Simulation summary

Crystal & Theory & E − E_rutile [meV per atom] \\
\hline
anatase-type SnO2 & rev-vdW-DF2 & 98.24 \\